{"compound": "pristine TiN(100)", "system": "tricarbonyl(cycloheptatriene)molybdenum adsorbed on a full inhibitor layer of butylphosphonic acid (bound by BuPO3H2 → PC4H10O3* + ½ H2; 5.6 per nm²), less one molecule per cell,, 1.78 nm² cell", "method": "rev-vdW-DF2//r2SCAN+rVV10", "remark": "not checked against measurements; its electronic state is in doubt", "molecular adsorption energy (negative if bound) [eV]": -0.48}